Calculated properties

Q: What does MACE-MPA-0 (machine-learned potential) give for GeSnSTe (P4/mmm, No. 123)?
A: The frequency of the lowest Γ-point optical mode (negative values denote imaginary frequencies) is -135.8 cm⁻¹.

Q: What does optB88-vdW give for MnCoAlSi (F-43m) (+1.5% uniaxial strain along [111], other dimensions held) (remark: doubtful)?
A: The electronic DOS in a window of about ±0.2 eV centered on the Fermi energy is 0.693 states/eV per atom.

Task: estimate the DFT (PBE) result for Hf2ZrTaO8 (Pmm2, No. 25) ((001) biaxial strain, ε∥ = +1%, ε⊥ = 0).
Answer: E_strained − E_unstrained 3.741 meV/atom and half-trace of the in-plane stress tensor (compression negative) 5.690 GPa

Q: What does DFT (PBE) give for Cu2AlGaS4 (I-4, No. 82)?
A: The calculated minimum vertical band gap is 1.094 eV.

Task: estimate the HSE06 hybrid DFT result for 2H-AlCuO2 (3 GPa).
Answer: calculated band gap 3.35 eV

Task: estimate the PET-OMat-S (machine-learned potential) result for tetragonal GeO2 (-2% (001) biaxial strain).
Answer: E_strained − E_unstrained 8.143 meV/atom and half-trace of the in-plane stress tensor (compression negative) -7.004 GPa

Task: estimate the DFT (PBE) result for Sr2PtTeO6 (I4/m, No. 87).
Answer: formation energy per atom -1.66 eV atom⁻¹

Q: What does PBE+D3(BJ) give for WMo3S8 (Imm2, No. 44) ((010) biaxial strain, ε∥ = +2%, ε⊥ = 0)?
A: The average distance from each atom to its closest neighbor is 2.414 Å, the d_min(S–first shell) is 2.411 Å and the largest S–ligand distance in the first coordination shell is 2.423 Å.

Q: What does DFT (PBE) give for SiC7 (P-43m, No. 215) (+1.6% (001) biaxial strain)?
A: The E_strained − E_unstrained is 8.489 meV/atom and the half-trace of the in-plane stress tensor (compression negative) is 11.99 GPa.

Q: What does PBE+D3(BJ) give for MgZn2O3 (P3m1, No. 156) (P3m1-type order, 33% pairs of dissimilar atoms) (remark: doubtful: it includes the strain energy of another functional's geometry)?
A: The formation energy per atom is -1.88 eV atom⁻¹.

Q: What does MACE-MPA-0 (machine-learned potential) give for IrCo2Ni (P4/mmm) (at 12 GPa)?
A: The atomic volume is 11.5 Å^3/atom.

Q: What does DFT (PBE) give for K2CuF4 (C2/m)?
A: The mean bond length between the Cu site and its 2 nearest neighbours is 1.883 Å.

Q: What does DFT (PBE) give for β-CoAl (remark: doubtful)?
A: The electronic DOS in a window of about ±0.2 eV centered on the Fermi energy is 0.447 states/eV per atom.

Q: What does DFT (PBEsol) give for Ru2Cu (I4/mcm, No. 140)?
A: The atomic volume is 13.0 Å^3/atom.

Task: estimate the HSE03 result for BaSn3O4 (Cm, No. 8).
Answer: calculated band gap 1.13 eV

Task: estimate the RPBE result for Ca2LaRuO6 (R-3, No. 148) (remark: not the ground state; doubtful).
Answer: harmonic mean of the directional hole effective masses 2.850 m_e